Computed values

When the removal of one surface atom as Al(g) on initially bare Al(111), after adsorbing 14.5 O per nm² (0.83 nm² cell) is calculated with RPBE//r²SCAN+rVV10 (remark: not checked against measurements; an upper bound), the removal energy of the most easily removed site found, with surface species providing any ligands is 5.19 eV.
We ran rev-vdW-DF2//r²SCAN+rVV10 on the removal of one surface atom as CuCl2(g) on initially bare Cu(110), after adsorbing 5.6 Cl per nm² (0.72 nm² cell) (remark: not checked against measurements; an upper bound) and found that its removal energy of the most easily removed site found, with surface species providing any ligands is 4.42 eV.
When the removal of one surface atom as H2O(g) on initially bare a-InGaZnO4 with 7.7 HCl adsorbed per nm² (surface unit cell of 1.16 nm²) is calculated with rev-vdW-DF2//r²SCAN+rVV10 (remark: not checked against measurements; a rebuilt layer, which a real surface needn't reach; an upper bound; one patch of a glass that a learned potential made), the removal energy of the most easily removed site found, with surface species providing any ligands is 1.60 eV.
We ran HSE06//r²SCAN+rVV10 on the removal of one surface atom as GeF4(g) on Si0.5Ge0.5(100), with OH on each dimer's Si and H on its Ge, on alternate sides of the row, after replacing 3.3 OH per nm² by F (surface unit cell of 1.23 nm²) (remark: not checked against measurements; an upper bound; one random arrangement of the alloy) and found that its removal energy of the most easily removed site found, with surface species providing any ligands is 9.06 eV.
When the removal of one surface atom as ZnF2(g) on hydroxylated wurtzite-structure ZnO(0001) with 5.6 bridging OH per nm², following replacement of 5.5 OH per nm² with F (surface unit cell of 1.08 nm²) is calculated with HSE06//r²SCAN+rVV10 (remark: not checked against measurements; an upper bound; the polar slab has an unscreened field), the removal energy of the most easily removed site found, with surface species providing any ligands is 3.39 eV.
When the removal of one surface atom as H2O(g) on restructured amorphous Al2O3 surface bearing OH groups following uptake of 0.9 HCl per nm² (surface unit cell of 1.11 nm²) is calculated with rev-vdW-DF2//r²SCAN+rVV10 (remark: not checked against measurements; a rebuilt layer, which a real surface needn't reach; an upper bound; one patch of a glass that a learned potential made), the removal energy of the most easily removed site found, with surface species providing any ligands is 1.20 eV.
When the removal of one surface atom as Ru(g) on Ru(0001) + 4.0 S/nm² (adsorbed on the bare surface) (surface unit cell of 0.76 nm²) is calculated with rev-vdW-DF2//r²SCAN+rVV10 (remark: not checked against measurements; an upper bound), the removal energy of the most easily removed site found, with surface species providing any ligands is 9.17 eV.
We ran RPBE//r²SCAN+rVV10 on the removal of one surface atom as SiF3(g) on monolayer H-terminated Si(111) (one H per top Si atom) after adsorbing 5.2 HF molecules per nm² (surface unit cell of 1.15 nm²) (remark: not checked against measurements; a rebuilt layer, which a real surface needn't reach; an upper bound) and found that its removal energy of the most easily removed site found, with surface species providing any ligands is 2.89 eV.
When the removal of one surface atom as TiF4(g) on hydroxylated anatase TiO2(001) with a terminal OH coverage of 4.7 per nm², in which 4.7 OH per nm² have been replaced by F (surface unit cell of 1.28 nm²) is calculated with rev-vdW-DF2//r²SCAN+rVV10 (remark: not checked against measurements; an upper bound), the removal energy of the most easily removed site found, with surface species providing any ligands is 5.48 eV.
We ran HSE06//r²SCAN+rVV10 on the removal of one surface atom as CF4(g) on 4H-SiC(0001), with one H on each top Si atom, after replacing 6.1 H per nm² by F (surface unit cell of 0.98 nm²) (remark: not checked against measurements; an upper bound; on the hexagonally stacked one of this polytype's two terraces) and found that its removal energy of the most easily removed site found, with surface species providing any ligands is 15.71 eV.
We ran RPBE//r²SCAN+rVV10 on the removal of one surface atom as NiI2(g) on initially bare NiSi(010) surface (Pnma, shortest axis b) at an adsorbed I coverage of 10.6 nm⁻² (surface unit cell of 1.13 nm²) (remark: not checked against measurements; a rebuilt layer, which a real surface needn't reach; an upper bound; the starting surface has a lower form) and found that its removal energy of the most easily removed site found, with surface species providing any ligands is 0.59 eV.
When the removal of one surface atom as Ru(g) on RuAl(110) + 12.0 F/nm² (adsorbed on the bare surface) (surface unit cell of 1.00 nm²) is calculated with RPBE//r²SCAN+rVV10 (remark: not checked against measurements; a rebuilt layer, which a real surface needn't reach; an upper bound; r2SCAN+rVV10's magnetism here may be an artefact), the removal energy of the most easily removed site found, with surface species providing any ligands is 6.82 eV.
We ran RPBE//r²SCAN+rVV10 on the removal of one surface atom as GeH(g) on initially bare Ge(100), with buckled dimers (p(2×2)), after adsorbing 6.3 H per nm² (1.28 nm² cell) (remark: not checked against measurements; an upper bound) and found that its removal energy of the most easily removed site found, with surface species providing any ligands is 4.48 eV.
When the removal of one surface atom as AlCl3(g) on AlN(10-10), with one OH on each top Al and one H on each top N, after replacing 4.3 OH per nm² by Cl (surface unit cell of 0.93 nm²) is calculated with r²SCAN+rVV10 (remark: not checked against measurements; an upper bound; the starting surface has a lower form), the removal energy of the most easily removed site found, with surface species providing any ligands is 6.83 eV.
We ran rev-vdW-DF2//r²SCAN+rVV10 on the removal of one surface atom as MoO3(g) on single-layer MoS2 after substitution of 8.6 S/nm² by O (surface unit cell of 1.40 nm²) (remark: not checked against measurements; an upper bound; its electronic state is in doubt) and found that its removal energy of the most easily removed site found, with surface species providing any ligands is 10.50 eV.
We ran r²SCAN+rVV10 on the removal of one surface atom as SiF4(g) on initially bare α-quartz SiO2(0001), closed by siloxane bridges, after replacing 4.9 O per nm² by 2 F each (1.44 nm² cell) (remark: not checked against measurements; a rebuilt layer, which a real surface needn't reach; an upper bound) and found that its removal energy of the most easily removed site found, with surface species providing any ligands is 6.14 eV.
When the removal of one surface atom as GaCl3(g) on GaN(10-10) slab with 9.1 HCl per nm² adsorbed on its originally bare surface (surface unit cell of 0.99 nm²) is calculated with r²SCAN+rVV10 (remark: not checked against measurements; a rebuilt layer, which a real surface needn't reach; an upper bound), the removal energy of the most easily removed site found, with surface species providing any ligands is 0.66 eV.
We ran rev-vdW-DF2//r²SCAN+rVV10 on the removal of one surface atom as H2O(g) on HCl-adsorbed rutile SnO2(110) (surface density 3.1 HCl nm⁻², no preadsorbed species) (surface unit cell of 1.29 nm²) (remark: not checked against measurements; an upper bound; sensitive to the slab's thickness) and found that its removal energy of the most easily removed site found, with surface species providing any ligands is 3.24 eV.
When the removal of one surface atom as H2O(g) on hydroxylated β-Ga2O3(010) slab with terminal and bridging OH densities of 5.8 and 5.8 nm⁻², respectively, plus 0.7 adsorbed HF per nm² (surface unit cell of 1.37 nm²) is calculated with r²SCAN+rVV10 (remark: not checked against measurements; an upper bound), the removal energy of the most easily removed site found, with surface species providing any ligands is 1.08 eV.
We ran rev-vdW-DF2//r²SCAN+rVV10 on the removal of one surface atom as Pt(g) on Pt(110) + 4.6 Cl/nm² (adsorbed on the bare surface) (surface unit cell of 0.87 nm²) (remark: not checked against measurements; an upper bound) and found that its removal energy of the most easily removed site found, with surface species providing any ligands is 6.12 eV.
When the removal of one surface atom as HfCl4(g) on rearranged form of bare monoclinic HfO2(001), after replacing 5.7 O per nm² by 2 Cl each (1.05 nm² cell) is calculated with RPBE//r²SCAN+rVV10 (remark: not checked against measurements; a rebuilt layer, which a real surface needn't reach; an upper bound), the removal energy of the most easily removed site found, with surface species providing any ligands is 0.67 eV.
We ran r²SCAN+rVV10 on the removal of one surface atom as InF3(g) on initially bare C-type (bixbyite) In2O3(111) after 2-for-1 substitution of F for O at 1.7 O sites per square nanometer (surface unit cell of 1.78 nm²) (remark: not checked against measurements; an upper bound) and found that its removal energy of the most easily removed site found, with surface species providing any ligands is 7.54 eV.
We ran r²SCAN+rVV10 on the removal of one surface atom as Mo(g) on Mo(100) + 5.1 Cl/nm² (adsorbed on the bare surface) (surface unit cell of 0.79 nm²) (remark: not checked against measurements; a rebuilt layer, which a real surface needn't reach; an upper bound; r2SCAN+rVV10's magnetism here may be an artefact) and found that its removal energy of the most easily removed site found, with surface species providing any ligands is 7.00 eV.
We ran RPBE//r²SCAN+rVV10 on the removal of one surface atom as AlBr3(g) on NiAl(110) + 17.3 Br/nm² (adsorbed on the bare surface) (surface unit cell of 0.92 nm²) (remark: not checked against measurements; a rebuilt layer, which a real surface needn't reach; an upper bound) and found that its removal energy of the most easily removed site found, with surface species providing any ligands is -2.14 eV.